First-principles data

Crystal & Symmetry & Theory & Computed change of the functional's gap to the half-Heusler form [eV] & Change of volume to the half-Heusler form [%] \\
\hline
NaCdP & P6$_3$/mmc & the relaxation of a second structure type (r2SCAN) & -0.23 & -4.2 \\
NaCdAs & Pnma & the relaxation of a second structure type (r2SCAN) & -0.09 & 3.4 \\
TiPtGa & P63/mmc & the relaxation of a second structure type (r2SCAN) & 0.00 & 17.0 \\